## wurtzite AlN (P63mc), -1.2% biaxial strain in the (10-10) plane
r2SCAN results
unit-cell edge length c: 4.916 Å
calculated density: 3.333 g/cm^3
average distance from each atom to its closest neighbor: 1.876 Å
shortest bond length from N to its first coordination sphere: 1.876 Å
longest N bond length in the first coordination shell: 1.886 Å
out-of-plane strain ε⊥ for the (10-10) orientation: 0.736 %
measured: unstrained AlN (P63mc): density 3.2 g/cm³ (theoretical density); unstrained AlN (hcp, P63mc): a = 3.11, c = 4.975 Å

## CsAgHfF6 (P312)
r2SCAN results
remark: doubtful: two programs disagree under PBEsol
unit-cell edge length c: 6.069 Å

## AlS (aluminum monosulfide) (R-3m)
r2SCAN+rVV10 results
remark: doubtful: two programs disagree under rev-vdW-DF2
unit-cell edge length c: 23.73 Å

## TiPd2 (I4/mmm), +1% uniaxial deformation along [100]
r2SCAN results
unit-cell edge length c: 8.733 Å
calculated density: 9.523 g/cm^3
average distance from each atom to its closest neighbor: 2.661 Å
shortest bond length from Pd to its first coordination sphere: 2.661 Å
longest Pd bond length in the first coordination shell: 3.279 Å
⟨ε⊥⟩: -0.728 %
measured: unstrained TiPd2 (MoSi2 type, I4/mmm): a = 3.24, c = 8.48 Å

## Cu2STe (P-4m2), under biaxial strain of +1.6% in the (100) plane
r2SCAN results
unit-cell edge length c: 5.778 Å
calculated density: 5.697 g/cm^3
average distance from each atom to its closest neighbor: 2.317 Å
shortest bond length from S to its first coordination sphere: 2.237 Å
longest S bond length in the first coordination shell: 2.237 Å
out-of-plane strain ε⊥ for the (100) orientation: -1.950 %

## ZrTe2 (zirconium ditelluride) (R-3m), +2.4% uniaxial deformation along [11-20]
r2SCAN+D3(BJ) results
unit-cell edge length c: 20.80 Å
calculated density: 5.916 g/cm^3
average distance from each atom to its closest neighbor: 2.899 Å
shortest bond length from Te to its first coordination sphere: 2.899 Å
longest Te bond length in the first coordination shell: 2.917 Å
⟨ε⊥⟩: -0.490 %
measured: unstrained ZrTe2 (P-3m1): density 6.38 g/cm³

## Ga2TeSe (P-6m2), +2.4% uniaxial deformation along [11-20]
HSE06+D3 results
remark: doubtful: two programs disagree under rVV10
unit-cell edge length c: 16.54 Å

## KLuSe2 (P-3m1), under biaxial strain of +1% in the (10-10) plane
r2SCAN results
unit-cell edge length c: 7.885 Å
calculated density: 5.393 g/cm^3
average distance from each atom to its closest neighbor: 2.959 Å
shortest bond length from K to its first coordination sphere: 3.350 Å
longest K bond length in the first coordination shell: 3.351 Å
out-of-plane strain ε⊥ for the (10-10) orientation: -0.528 %

## AlB2-type niobium diboride, under biaxial strain of +1.6% in the (10-10) plane
r2SCAN results
unit-cell edge length c: 3.375 Å
calculated density: 6.703 g/cm^3
average distance from each atom to its closest neighbor: 2.002 Å
shortest bond length from Nb to its first coordination sphere: 2.452 Å
longest Nb bond length in the first coordination shell: 2.474 Å
out-of-plane strain ε⊥ for the (10-10) orientation: -0.748 %
measured: unstrained NbB2 (C32, P6/mmm): a = 3.1, c = 3.264 Å (Nb-rich); unstrained NbB2 (hexagonal, P6/mmm): density 6.92 g/cm³

## InSn (P4/mmm), -2% uniaxial strain along [100]
r2SCAN results
remark: doubtful: the k-mesh, or the interpolation on it, may be too coarse
unit-cell edge length c: 5.294 Å
calculated density: 7.261 g/cm^3
average distance from each atom to its closest neighbor: 3.136 Å
shortest bond length from Sn to its first coordination sphere: 3.136 Å
longest Sn bond length in the first coordination shell: 3.472 Å
⟨ε⊥⟩: 0.611 %

## LiCuH (P4/mmm)
r2SCAN results
remark: doubtful
unit-cell edge length c: 4.134 Å

## MgCeSn (I4/mmm), under biaxial strain of +3% in the (100) plane
PBEsol results
unit-cell edge length c: 16.58 Å
calculated density: 5.752 g/cm^3
average distance from each atom to its closest neighbor: 3.131 Å
shortest bond length from Sn to its first coordination sphere: 3.082 Å
longest Sn bond length in the first coordination shell: 3.296 Å
out-of-plane strain ε⊥ for the (100) orientation: -2.257 %

## ZrP2O6F2 (P-3m1)
r2SCAN+D3(BJ) results
remark: doubtful
unit-cell edge length c: 5.807 Å

## Hf2InO (R3m)
r2SCAN results
remark: doubtful: two programs disagree under PBEsol
unit-cell edge length c: 23.72 Å

## Li2AgAsS4 (I-42m), under biaxial strain of +1.5% in the (100) plane
r2SCAN results
unit-cell edge length c: 10.58 Å
calculated density: 3.199 g/cm^3
average distance from each atom to its closest neighbor: 2.294 Å
shortest bond length from As to its first coordination sphere: 2.187 Å
longest As bond length in the first coordination shell: 2.187 Å
out-of-plane strain ε⊥ for the (100) orientation: -1.820 %

## Tl2BiOF5 (I4mm)
HSE06 results
remark: doubtful: two programs disagree under PBEsol
unit-cell edge length c: 9.950 Å

## Ni7Al (I4/mmm), under biaxial strain of -0.75% in the (100) plane
r2SCAN results
unit-cell edge length c: 13.93 Å
calculated density: 8.506 g/cm^3
average distance from each atom to its closest neighbor: 2.442 Å
shortest bond length from Ni to its first coordination sphere: 2.424 Å
longest Ni bond length in the first coordination shell: 2.503 Å
out-of-plane strain ε⊥ for the (100) orientation: 0.873 %

## SnO (tin monoxide) (Pmn2_1)
r2SCAN+rVV10 results
remark: doubtful
unit-cell edge length c: 3.996 Å

## In2SeS (Cm), -1% uniaxial deformation along [010]
r2SCAN+D3(BJ) results
remark: doubtful: two programs disagree under rev-vdW-DF2
unit-cell edge length c: 4.696 Å

## SrCoF6 (R-3m), +0.75% uniaxial deformation along [1-100]
r2SCAN results
unit-cell edge length c: 6.859 Å
calculated density: 4.282 g/cm^3
average distance from each atom to its closest neighbor: 1.945 Å
shortest bond length from F to its first coordination sphere: 1.845 Å
longest F bond length in the first coordination shell: 1.846 Å
⟨ε⊥⟩: -0.249 %

## H6S2IBr (R3m)
HSE06+D3 results
remark: doubtful: two programs disagree under rVV10
unit-cell edge length c: 19.36 Å

## LaYBi2 (R-3m), +1% biaxial strain in the (10-10) plane
r2SCAN results
unit-cell edge length c: 22.67 Å
calculated density: 7.744 g/cm^3
average distance from each atom to its closest neighbor: 3.222 Å
shortest bond length from La to its first coordination sphere: 3.307 Å
longest La bond length in the first coordination shell: 3.320 Å
out-of-plane strain ε⊥ for the (10-10) orientation: -0.830 %

## GaBNP (P3m1), under biaxial strain of -3% in the (10-10) plane
r2SCAN results
unit-cell edge length c: 5.199 Å
calculated density: 4.637 g/cm^3
average distance from each atom to its closest neighbor: 1.750 Å
shortest bond length from P to its first coordination sphere: 1.946 Å
longest P bond length in the first coordination shell: 1.978 Å
out-of-plane strain ε⊥ for the (10-10) orientation: 1.191 %

## Fe5NiGa2 (I4/mmm), under biaxial strain of -1% in the (100) plane
r2SCAN results
unit-cell edge length c: 7.465 Å
calculated density: 8.398 g/cm^3
average distance from each atom to its closest neighbor: 2.495 Å
shortest bond length from Ni to its first coordination sphere: 2.495 Å
longest Ni bond length in the first coordination shell: 2.578 Å
out-of-plane strain ε⊥ for the (100) orientation: 0.536 %

## D019 Fe3Ga (P6_3/mmc), under biaxial strain of +0.8% in the (10-10) plane
PBEsol results
unit-cell edge length c: 4.145 Å
calculated density: 8.450 g/cm^3
average distance from each atom to its closest neighbor: 2.463 Å
shortest bond length from Fe to its first coordination sphere: 2.438 Å
longest Fe bond length in the first coordination shell: 2.672 Å
out-of-plane strain ε⊥ for the (10-10) orientation: -0.640 %

## Ga5PAsSb3 (R3m), +1% uniaxial deformation along [11-20]
r2SCAN results
unit-cell edge length c: 51.14 Å
calculated density: 5.237 g/cm^3
average distance from each atom to its closest neighbor: 2.506 Å
shortest bond length from Ga to its first coordination sphere: 2.361 Å
longest Ga bond length in the first coordination shell: 2.661 Å
⟨ε⊥⟩: -0.261 %

## Ru2Ga3 (I4/mmm), +1.5% uniaxial strain along [100]
r2SCAN results
unit-cell edge length c: 14.18 Å
calculated density: 9.856 g/cm^3
average distance from each atom to its closest neighbor: 2.583 Å
shortest bond length from Ru to its first coordination sphere: 2.561 Å
longest Ru bond length in the first coordination shell: 3.157 Å
⟨ε⊥⟩: -0.455 %

## PbGe2F6 (C2/m)
r2SCAN results
remark: doubtful: two programs disagree under PBEsol
unit-cell edge length c: 4.558 Å

## CuScBiCrO6 (Cm)
r2SCAN results
remark: doubtful: two programs disagree under PBEsol
unit-cell edge length c: 5.107 Å
conventional-cell β: 119.9 °

## SrTiO3 (strontium titanate) (R-3), under biaxial strain of +1.5% in the (10-10) plane
r2SCAN results
unit-cell edge length c: 16.08 Å
calculated density: 4.525 g/cm^3
average distance from each atom to its closest neighbor: 2.001 Å
shortest bond length from Ti to its first coordination sphere: 1.888 Å
longest Ti bond length in the first coordination shell: 2.108 Å
out-of-plane strain ε⊥ for the (10-10) orientation: -1.153 %
measured: unstrained SrTiO3 (perovskite, Pm-3m): density 5.12 g/cm³ (from unit-cell volume)

## Rb3TeO3F3 (R3)
r2SCAN results
remark: doubtful: two programs disagree under PBEsol
unit-cell edge length c: 15.58 Å

## Na3MnH6 (R-3), under biaxial strain of -1.2% in the (11-20) plane
HSE06 results
unit-cell edge length c: 12.71 Å
calculated density: 2.042 g/cm^3
average distance from each atom to its closest neighbor: 1.835 Å
shortest bond length from Na to its first coordination sphere: 2.167 Å
longest Na bond length in the first coordination shell: 3.111 Å
out-of-plane strain ε⊥ for the (11-20) orientation: 0.687 %